DFT results

* Ga2AlAs3 (space group P-4m2), neutral Al interstitial, 24-atom cell: GGA-PBEsol (remark: doubtful) total spin moment m_s of the cell 0.102 Bohr magnetons, max. atomic spin moment m_s 0.027 Bohr magnetons
* In2YAlN4 (space group P3m1), neutral Al vacancy, under +1.5% of biaxial strain in the (0001) plane (on the ordered crystal's own axes), 32-atom cell: GGA-PBE (remark: doubtful: the moment doesn't fit the electron count, so bands are partly filled on this k-mesh) total spin moment m_s of the cell 2.751 Bohr magnetons, max. atomic spin moment m_s 0.446 Bohr magnetons
* SnPtS4 (space group P3m1), Cr substituting for Pt, 1 in 4: GGA-PBE (remark: doubtful: the run may have ended in a false, metastable or unconverged electronic or spin state) total spin moment m_s of the cell 0.000 Bohr magnetons, max. atomic spin moment m_s 0.000 Bohr magnetons
* cubic NbNiSi (space group F-43m), Fe substituting for Nb, substitution level 1/8: GGA-PBEsol total spin moment m_s of the cell 3.487 Bohr magnetons, max. atomic spin moment m_s 2.793 Bohr magnetons
* monoclinic LuScTi₂O₇ (space group C2), vanadium substituting for Ti, V doping level: 16.7%: GGA-PBEsol total spin moment m_s of the cell 0.999 Bohr magnetons, max. atomic spin moment m_s 0.832 Bohr magnetons
* alpha-cristobalite SiO2 (space group P41212), neutral Si vacancy, 24-atom cell: PW91 total spin moment m_s of the cell 4 Bohr magnetons, max. atomic spin moment m_s 0.864 Bohr magnetons
* Ge2InSbSe5 (space group P3m1), neutral Ge interstitial, 36-atom cell: LDA (remark: doubtful) total spin moment m_s of the cell 0.000 Bohr magnetons
* hexagonal LaH₂F (space group P6/mmm), O substituting for H, O doping level: 4.17%: GGA-PBEsol (remark: doubtful) total spin moment m_s of the cell 0.488 Bohr magnetons, max. atomic spin moment m_s 0.022 Bohr magnetons